r2SCAN meta-GGA run on gallium aluminum phosphide GaAl3P4 (No. 215), Fe_Ga defect, atomically ordered alloy finished: d_NN(Fe–P) at q = 0 = 2.35 Å, off-center displacement of Fe (charge state 0) = 0.00 Å, d_NN(Fe–P) at q = -1 = 2.35 Å, off-center displacement of Fe (charge state -1) = 0.00 Å